{"formula": "tetragonal BiHgPZn2", "sg": "P4mm", "xc": "LDA", "average volume per atom [Å³/atom]": 23}
{"formula": "NiTlSbO4", "sg": "R-3", "xc": "PBE+U", "ΔE_f [eV/atom]": -1.4}